DFT results

As measured, SnZnO3 (R3c) has a band gap of 3.4 eV. With HISS, we obtain for LiNbO3-type SnZnO3 [No. 161] a theoretical bandgap energy Eg from HISS of 4.18 eV and a theoretical smallest vertical gap relative to the band gap Eg, both from HISS of 0.00 eV.
Calculations on SnAl2Se [No. 122] with HISS yield a theoretical bandgap energy Eg from HISS of 1.87 eV and a theoretical smallest vertical gap relative to the band gap Eg, both from HISS of 0.09 eV.